Calculated properties

We ran PBE0-D3(BJ)//ωB97X-D3(BJ) on the gas-phase dissociative ionization e⁻ + TiCl3(NMe2) → TiCl3 + NMe2⁺ (rearranged) + 2 e⁻ (remark: not checked against measurements) and found that its thermochemical onset at 0 K is 8.88 eV.
We ran r²SCAN+rVV10 on the reaction Ga-O + H2 → Ga-H + H-O of one molecule with one Ga-O bond in Ga₂O₃ (amorphous) (in the pre-reaction complex at one representative 1.87 Å Ga–O bond, attacked Ga coordinated by 4 O, leaving O by 3 Ga at 111° and 121° to that bond) (remark: a learned potential made the glass; other bonds change too) and found that its distance between the attacked Ga and the leaving O is 1.89 Å, its distance between the attacked Ga and the attacking H of the molecule is 2.80 Å, its distance between the attacking H of the molecule and the transferred H is 0.75 Å and its leaving O–transferred H separation is 2.43 Å.
When an unsupported (010) nanosheet of 9 cation layers taken from the θ polymorph of Al₂O₃ (C2/m) (indices based on a 11.8 × 2.9 × 5.6 Å unit cell, bare surfaces) is calculated with r²SCAN+rVV10 (remark: the same calculation in HSE06 missed its lab check; the k-mesh can miss a band edge), the ionization energy from the bulk VBM averaged over both surfaces is 8.51 eV.
We ran binary-encounter-Bethe (BEB) theory on G0W0 levels//ωB97X-D3(BJ) on gaseous SiH2I2 (name: diiodosilane) (remark: not checked against measurements) and found that its total electron-impact ionization cross section Q_ion(70 eV) is 14.8 Å², its total electron-impact ionization cross section Q_ion(100 eV) is 13.4 Å², its total electron-impact ionization cross section Q_ion(200 eV) is 9.66 Å², its total electron-impact ionization cross section Q_ion(500 eV) is 5.25 Å² and its total electron-impact ionization cross section Q_ion(1000 eV) is 3.08 Å².
When an isolated Ru adatom at the A step of stepped Ru(0001), the step having a square microfacet and W in every third edge site is calculated with GGA-PBEsol (remark: the added element's arrangement is assumed), the total-energy difference, adatom at the base of the step minus adatom on the terrace is -1.343 eV.
When the etch step NF3(g) → 2 F (each on 1 Hf) + NF (on 1 O), with the surface's Hf-O parted (NF3 breaking its N-F bond) on clean a-HfO₂ (in-plane supercell area: 1.19 nm2) is calculated with r²SCAN+rVV10 (remark: not checked against measurements; one patch of a glass that a learned potential made), the initial-state adsorption energy E_ads (negative values indicate binding) is -0.60 eV and the energy change from the separated reactants to the product is -5.05 eV.
We ran r²SCAN on an O atom (bonded to 1 In and 2 Ga; 2.93 Å from the defect) at an O vacancy with one H 3.4 Å away (charge +1; as H on metal; the missing O was bonded to 1 In and 3 Ga; the metals nearest to the vacant site are Ga at 1.8 Å, Ga at 2.0 Å, Ga at 2.2 Å, In at 2.7 Å and Ga at 3.3 Å) in a-InGaO (In:Ga = 1:2) (remark: not checked against measurements; a learned potential made the glass; without the cell's charged background, about 0.2 eV higher per unit of positive charge; with the core hole its sign may differ) and found that its initial-state contribution to the O 1s binding energy shift from the average over O atoms in the defect-free film is -0.97 eV and its O 1s BE shift (initial state only, same atom, defective minus pristine) is -0.33 eV.
We ran r²SCAN on r²SCAN+rVV10 geometries on the reaction Si-N + H2S → Si-SH + H-N of one molecule with one Si-N bond in Si₂N₂O (amorphous) (reaction at the bond whose TS lies lowest of those examined) (remark: barely checked against measurements; a learned potential made the glass; probably about 0.2 eV too low, to judge by coupled cluster on molecules; the attacked bond doesn't fully break) and found that its reaction barrier measured from the molecule's most stable state beside the bond is 0.87 eV.
When an O atom (bonded to 1 In, 1 Ga and 2 Zn at 1.85 to 2.23 Å) in amorphous InGaZnO_x (In/Ga/Zn molar ratio 1/1/2) (no defects, quench #7) is calculated with HSE06 on r²SCAN geometries (remark: such values missed their lab check; a learned potential made the glass), the ¹⁷O C_Q is -3.29 MHz.
We ran DD-RSH-CAM on substitutional Au on the Zr site (AuZr) in zircon (ZrSiO₄) and found that its nearest-neighbour Au–O distance, charge state +3 is 1.90 Å, its gold displacement from the lattice site in the +3 charge state is 0.46 Å, its nearest-neighbour Au–O distance, charge state +2 is 1.99 Å, its gold displacement from the lattice site in the +2 charge state is 0.49 Å, its nearest-neighbour Au–O distance, charge state 0 is 1.99 Å and its gold displacement from the lattice site in the 0 charge state is 0.38 Å.
When Ir on Ti's site in rutile TiO2 [P42/mnm] (charge 0, spin 1/2, about C2h symmetry, nucleus: Ir with 6 O at 1.96 to 2.02 Å, part of the defect and with the most spin) is calculated with HSE (remark: transition-metal guests' couplings missed their lab check; much of the isotropic part may be the PAW potential's error; the PAW potential made test molecules' isotropic parts too large; the orbital term is left out, and may be large; the isotropic part lacks core polarization; in a test radical the isotropic part was over 25% off the all-electron value), the smallest-magnitude principal value of the ¹⁹³Ir hyperfine tensor is -52.3 MHz, the iridium-193 hyperfine tensor eigenvalue with the second-largest absolute value is -53.2 MHz and the largest-magnitude principal value of the ¹⁹³Ir hyperfine tensor is -117 MHz.
When the etch step *Ga + *OH + HCl(g) + H2O(g) → *Ga-Cl + H2O(g) + H2O(g) (HCl turning OH into H2O, with H2O as the proton's relay) on GaN(0001), with OH on three in four of the top Ga atoms and H2O on the rest (1.05 nm² cell) is calculated with r²SCAN+rVV10 (remark: the polar slab has an unscreened field; the saddle may be that of another motion; the surface is metastable, as it has a lower form), the zero-point correction to the activation barrier (from an intermediate) is 0.00 eV and the ΔZPE‡ (separated reactants → TS) is 0.25 eV.